DFT results

Compound	Symmetry	Method	Result
ZrWSe2Te2	P3m1	rVV10	calculated band-gap energy 0.00 eV
Mn4AlIn3	I4/mmm	MACE-MPA-0 (machine-learned potential)	polycrystalline shear modulus in the Voigt-Reuss-Hill approximation 41.66 GPa; Hill Young's modulus E_H 107.3 GPa; maximum zone-centre phonon frequency ω_max of the modelled cell 239.5 cm⁻¹; formation energy referenced to the P4/mmm phases of MnAl and MnIn 54.27 meV atom⁻¹; Poisson's ratio (Voigt–Reuss–Hill average) 0.287; speed of sound (longitudinal, polycrystalline) 4.350 km/s
PbCd5Se6	C2/m	HSE	calculated band-gap energy 0.60 eV
Pd3PtIn4	Pm	GGA-PBEsol	volume 17.8 Å³/atom